formula  space group  system  method  remark  result  observed
MoW₂Ta  -  (010) slab, thickness: approx. 11 Å, indexing: ordered cell, substitution: Nb for outermost Mo  MS-PBEl  -  density of states N(E) averaged over approximately EF ± 0.2 eV 0.679 states/eV per atom  -
rhombohedral GeCr₂VSe₆  R3, #146  Al at the Ge position, 1 of 4 replaced  r²SCAN  -  length of lattice vector a 6.449 Å; c-axis length 17.21 Å; ⟨d⟩ from the doped site to its 6 NNs 2.558 Å; ΔV_atom/V_atom -0.603 %  -
triclinic InSrBF₆  P1, #1  2D sheet, thickness of 2 layers  TM  doubtful  IP 7.02 eV  -
hexagonal Ga₃CoLa₃Ge₂  P6̄2m, #189  (101̄0) surface plane, t_film = 18.6 Å  SOGGA  -  WF 2.66 eV  -
Ca3Pt4Ga2  C2/m  (110) surface, 7.8 Å film  r2SCAN+SOC  -  WF 3.37 eV  -
AlB2  P6/mmm  -  HSE  doubtful: it includes the strain energy of another functional's geometry  heat of formation -0.05 eV per atom  formation enthalpy = -66.94 kJ/mol, or -0.2313 eV/atom (298 K)
cubic GaNiPdSc  F4̄3m, #216  (110) surface plane, t_film = 6.5 Å  HSE  -  calculated energy band gap 0.00 eV  -
hP6-WB₂  -  -  GGA-PBEsol  -  density of states N(E) averaged over approximately EF ± 0.4 eV 0.143 states/eV per atom  -